DFT results

With r²SCAN, we obtain for Ba substituting for Mg in geikielite (MgTiO3) in R-3 (1 in 14) a substitutional energy of 2.10 eV.
With GGA-PBEsol, we obtain for an Al-for-Ga substitution (site 3 of 3) in Sr2Ir3AgGa4 in C222 (1/12 substitution) a substitutional energy of -0.12 eV.
With r²SCAN, we obtain for a Sn-for-Sb substitution in Sr2CdAsSb in Cmc21 (1/6 substitution) (remark: doubtful) a substitutional energy of 1.52 eV.
With r²SCAN, we obtain for an I-for-Te substitution (4-fold site) in V4AgTe8 in I-4m2 (1/16 substitution) a substitutional energy of -0.38 eV.
With r²SCAN, we obtain for Ga substituting for Zn in Ni4Cu3Zn in I4/mmm (1 in 4) a substitutional energy of -0.86 eV.
Calculations on a S-for-N substitution (next to 3 Al and 1 Ga) in GaAl3N2P2 in Cm (1/8 substitution) with r²SCAN yield a substitutional energy of 0.26 eV.
With BEEF-vdW, we obtain for a Co-for-Fe substitution in Hf2FeIr in Fm-3m (1/8 substitution) (remark: doubtful: it includes the strain energy of another functional's geometry) a substitutional energy of -0.12 eV.
Calculations on a Li-for-Ni substitution (site 3 of 3) in VPd4Ni3Ge4 in P-4m2 (1/12 substitution) with MACE-MPA-0 (machine-learned potential) yield a substitutional energy of 0.20 eV.
With r²SCAN+D3(BJ), we obtain for an As-for-P substitution in RbK2P in Fm-3m (1/8 substitution) a substitutional energy of -0.45 eV.
Calculations on a Cu-for-Ni substitution in Co2Pd3Ni in Cm (1/6 substitution) with r²SCAN (remark: doubtful: the cells may differ in a second way, such as a distortion that only some of them made, so their differences needn't come from the stated change) yield a substitutional energy of -0.05 eV.
Calculations on a Ga-for-Be substitution (site 2 of 2) in Be2SnSiAs4 in I-4 (1/10 substitution) with r²SCAN yield a substitutional energy of 0.94 eV.
Calculations on a P-for-Si substitution (site 2 of 4) in Sn2Si2Ge3 in Cm (1/12 substitution) with r²SCAN (remark: doubtful) yield a substitutional energy of 0.16 eV.
Calculations on In substituting for Ag in YPtAg2 in I4/mmm (1 in 18) with GGA-PBEsol yield a substitutional energy of 0.12 eV.
With GGA-PBEsol, we obtain for a Mn-for-Rh substitution in NbRh in P4/mmm (1/16 substitution) (remark: doubtful) a substitutional energy of 1.38 eV.
With PET-OMAD-S (machine-learned potential), we obtain for Li substituting for Pd in Y3PdAg2 in P-3m1 (1 in 6) a substitutional energy of 1.74 eV.
With AM05, we obtain for a Si-for-C substitution (site 4 of 4) in Ta7NbC8 in P2/m (1/16 substitution) (remark: doubtful: it includes the strain energy of another functional's geometry) a substitutional energy of 3.59 eV.
With PET-OMAD-S (machine-learned potential), we obtain for a Pb-for-Sn substitution (site 3 of 5) in Sn7GeO8 in P4mm (1/14 substitution) (remark: doubtful: it includes the strain energy of another functional's geometry) a substitutional energy of 0.40 eV.
Calculations on an Y-for-La substitution in Cs3LaI6 in P42/m (1/4 substitution) with GGA-PBEsol yield a substitutional energy of 0.25 eV.
Calculations on an O-for-Cl substitution (4-fold site) in potassium trichlorocadmate in Imma (1/18 substitution) with MS0 (remark: doubtful: it includes the strain energy of another functional's geometry) yield a substitutional energy of 1.57 eV.
Calculations on an In-for-Ga substitution in Mn2ZnGa in P4/mmm (1/8 substitution) with BEEF-vdW (remark: doubtful: it includes the strain energy of another functional's geometry) yield a substitutional energy of 1.11 eV.
With HSE, we obtain for an In-for-Zn substitution in SrZn2 in P6/mmm (1/24 substitution) a substitutional energy of -0.42 eV.
Calculations on a Nb-for-Ge substitution in A15-type V3Ge (1/8 substitution) with r²SCAN+SOC (remark: doubtful: it includes the strain energy of another functional's geometry) yield a substitutional energy of 1.70 eV.
With PBEsol+D3(BJ), we obtain for an Ag-for-Mg substitution (site 1 of 4) in Mg9In2Sn in P4/mmm (1/36 substitution) (remark: doubtful: it includes the strain energy of another functional's geometry) a substitutional energy of 0.09 eV.
Calculations on an Ag-for-Mn substitution in manganous oxide in R-3m (-3.6% (0001) epitaxial strain, dopant fraction 1/14) with r²SCAN (remark: doubtful: it includes the strain energy of another functional's geometry) yield a substitutional energy of 3.17 eV.